DFT results

Task: estimate the PET-OMAD-S (machine-learned potential) result for a (001)-oriented Ge$_5$Si surface (space group P2$_1$) (11.8-Å-thick slab passivated with hydrogen) (remark: doubtful: the cells may differ in a second way, such as a distortion that only some of them made, so their differences needn't come from the stated change).
Answer: γ (relative to bulk and molecular H$_2$) 0.395 J m-2

Task: estimate the PET-MAD-S 1.6 (machine-learned potential) result for the Ir-Ga-Al compound Ir$_3$Ga$_2$Al (space group P4/mmm).
Answer: lowest zone-center optical phonon frequency (negative if imaginary) 68.27 1/cm

Task: estimate the r2SCAN result for a Ba dopant on a La site in MgLa$_2$SnO$_6$ (magnesium lanthanum tin oxide) (space group R$\bar{3}$) (1 out of 6).
Answer: cell length a 5.724 angstrom, unit cell dimension c 13.80 angstrom, average nearest-neighbor distance at the 3-coordinate dopant site 2.641 angstrom and relative change in mean atomic volume 1.333 %

Q: What does PBEsol give for Mg$_4$HgCdS$_4$Se$_2$ (space group Pm)?
A: The volume is 24 Å^3/atom.

Task: estimate the PET-OMat-S (machine-learned potential) result for an Au dopant on a Fe site in Heusler GaCo$_2$Fe (1 out of 8).
Answer: substitution energy E$_{sub}$ 1.3 eV

Q: What does PBEsol give for the (111) surface plane of Mg-Ga compound MgGa$_3$ (space group Pm$\bar{3}$m) (4.8 Å thick) (remark: doubtful: the k-mesh, or the interpolation on it, may be too coarse)?
A: The N(E) within ~0.2 eV of E$_F$ is 0.416 states/eV per atom.

Task: estimate the HSE06 result for the (110) surface plane of Ru-Co-Ni compound RuCo$_4$Ni$_3$ (space group Pmm2) (10.1 Å thick).
Answer: total magnetic moment per atom 1.5 μ_B/atom

Task: estimate the r2SCAN result for the (11$\bar{2}$0) surface plane of RbMnVBr$_6$ (rubidium manganese vanadium bromide) (space group P312) (13.3 Å thick).
Answer: electron affinity (EA) 5.7 eV